Computed values

Within HSE06 on r2SCAN geometries, an O atom (neighbours Ga at 1.86 Å (which has 4 O), In at 2.20 Å (6 O), In at 2.30 Å (3 O), In at 2.56 Å (6 O); 5.27 Å from the defect) at an O vacancy holding one H (charge 0; as H on metal; the missing O was bonded to 3 In and 1 Ga; nearest metals Ga at 2.1 Å, In at 2.5 Å, In at 2.7 Å, In at 3.2 Å and In at 3.2 Å) in amorphous In-Ga-O with In:Ga = 1:1 (remark: not checked against measurements; a learned potential made the glass; this form is never the stable one in HSE06) is found to have an oxygen-17 isotropic hyperfine coupling (HFC) of -46.2 MHz, a ¹⁷O hyperfine principal value (smallest in magnitude) of -36.1 MHz, a ¹⁷O hyperfine coupling Ayy (intermediate-magnitude principal value) of -36.4 MHz and a ¹⁷O hyperfine coupling Azz (largest-magnitude principal value) of -66.3 MHz.
An O atom (neighbours Ga at 1.85 Å (which has 4 O), Ga at 1.85 Å (4 O), Ga at 1.92 Å (3 O); 3.68 Å from the defect) at an O vacancy holding one H (charge 0; as H on metal; the missing O was bonded to 3 Ga; nearest metals Ga at 1.8 Å, Ga at 2.3 Å, Ga at 2.8 Å, Ga at 3.1 Å and Ga at 3.6 Å) in Ga2O3 (amorphous) was studied in HSE06 on r2SCAN geometries (remark: not checked against measurements; a learned potential made the glass; this form is never the stable one in HSE06), where its oxygen-17 isotropic hyperfine coupling (HFC) equals -177 MHz, its ¹⁷O hyperfine principal value (smallest in magnitude) equals -167 MHz, its ¹⁷O hyperfine coupling Ayy (intermediate-magnitude principal value) equals -168 MHz and its ¹⁷O hyperfine coupling Azz (largest-magnitude principal value) equals -198 MHz.
Within HSE06 on r2SCAN geometries, an O atom (neighbours Ga at 1.85 Å (which has 4 O), Ga at 1.97 Å (4 O), Ga at 2.35 Å (5 O), In at 2.42 Å (6 O); 2.65 Å from the defect) at an O vacancy (charge +1; the missing O was bonded to 1 In and 2 Ga; nearest metals Ga at 2.0 Å, In at 2.0 Å, Ga at 2.5 Å, Ga at 3.0 Å and Ga at 3.4 Å) in amorphous In-Ga oxide (In:Ga = 1:2) (remark: not checked against measurements; a learned potential made the glass; this form is never the stable one in HSE06) is found to have an oxygen-17 isotropic hyperfine coupling (HFC) of -39.2 MHz, a ¹⁷O hyperfine principal value (smallest in magnitude) of -30.8 MHz, a ¹⁷O hyperfine coupling Ayy (intermediate-magnitude principal value) of -31.1 MHz and a ¹⁷O hyperfine coupling Azz (largest-magnitude principal value) of -55.8 MHz.
Within HSE06 on r2SCAN geometries, an O atom (neighbours Ga at 1.84 Å (which has 3 O), Ga at 1.88 Å (4 O), Zn at 2.05 Å (4 O); 2.51 Å from the defect) at an O vacancy (charge +1; the missing O was bonded to 1 Ga and 3 Zn; nearest metals Ga at 1.7 Å, Zn at 2.0 Å, Zn at 2.6 Å, Zn at 2.8 Å and Ga at 3.2 Å) in amorphous Ga-Zn-O with Ga:Zn = 1:5 (remark: not checked against measurements; a learned potential made the glass; this form is never the stable one in HSE06) is found to have an oxygen-17 isotropic hyperfine coupling (HFC) of -36.0 MHz, a ¹⁷O hyperfine principal value (smallest in magnitude) of -18.6 MHz, a ¹⁷O hyperfine coupling Ayy (intermediate-magnitude principal value) of -19.3 MHz and a ¹⁷O hyperfine coupling Azz (largest-magnitude principal value) of -70.0 MHz.
Within HSE06 on r2SCAN geometries, an O atom (neighbours Ga at 1.87 Å (which has 3 O), In at 2.14 Å (5 O), In at 2.28 Å (6 O), In at 2.49 Å (5 O); 2.58 Å from the defect) at an O vacancy with one H 3.4 Å away (charge 0; as H on metal; the missing O was bonded to 2 In and 2 Ga; the metals nearest to the vacant site are Ga at 1.9 Å, In at 2.0 Å, Zn at 2.2 Å, Ga at 2.9 Å and Zn at 3.7 Å) in amorphous In-Ga-Zn oxide (In:Ga:Zn = 3:2:1) (remark: not checked against measurements; a learned potential made the glass; this form is never the stable one in HSE06) is found to have an oxygen-17 isotropic hyperfine coupling (HFC) of -69.0 MHz, a ¹⁷O hyperfine principal value (smallest in magnitude) of -44.0 MHz, a ¹⁷O hyperfine coupling Ayy (intermediate-magnitude principal value) of -44.0 MHz and a ¹⁷O hyperfine coupling Azz (largest-magnitude principal value) of -120 MHz.
An O atom (neighbours Ga at 1.83 Å (which has 3 O), In at 2.05 Å (4 O), In at 2.15 Å (6 O); 3.7 Å from the defect) at an O vacancy holding one H (charge 0; as H on metal; the missing O was bonded to 2 In and 1 Ga; nearest metals In at 2.0 Å, In at 2.1 Å, Ga at 2.2 Å, Ga at 3.4 Å and In at 3.5 Å) in a-InGaZnO4 model prepared by cooling at 270 K/ps was studied in HSE06 on r2SCAN geometries (remark: not checked against measurements; a learned potential made the glass; the structure isn't a minimum in HSE06; this form is never the stable one in HSE06), where its oxygen-17 isotropic hyperfine coupling (HFC) equals -44.0 MHz, its ¹⁷O hyperfine principal value (smallest in magnitude) equals -29.6 MHz, its ¹⁷O hyperfine coupling Ayy (intermediate-magnitude principal value) equals -30.1 MHz and its ¹⁷O hyperfine coupling Azz (largest-magnitude principal value) equals -72.3 MHz.
Within HSE06 on r2SCAN geometries, an O atom (neighbours Ga at 1.97 Å (which has 5 O), Ga at 1.99 Å (4 O), In at 2.20 Å (5 O), In at 2.48 Å (5 O), In at 2.55 Å (6 O); 2.31 Å from the defect) at an O vacancy with one H 2.7 Å away (charge 0; as H on metal; the missing O was bonded to 2 In and 2 Ga; the metals nearest to the vacant site are In at 1.9 Å, Ga at 2.1 Å, In at 2.2 Å, Ga at 2.5 Å and Ga at 3.6 Å) in amorphous In-Ga oxide (In:Ga = 2:1) (remark: not checked against measurements; a learned potential made the glass; this form is never the stable one in HSE06) is found to have an oxygen-17 isotropic hyperfine coupling (HFC) of -51.7 MHz, a ¹⁷O hyperfine principal value (smallest in magnitude) of -34.4 MHz, a ¹⁷O hyperfine coupling Ayy (intermediate-magnitude principal value) of -35.2 MHz and a ¹⁷O hyperfine coupling Azz (largest-magnitude principal value) of -85.6 MHz.